Simulation summary

* 3C-SiC in F-43m, O on C's site next to a vacancy of Si, 3C polytype, charge +1, spin 3/2, about C3v symmetry: DD-PBE0 on HSE06 geometries (remark: a state with opposed spins is lower; not HSE06's ground state) net spin on all the C atoms 2.80 electrons, net spin on all the O atoms 0.02 electrons, net spin on all the Si atoms 0.18 electrons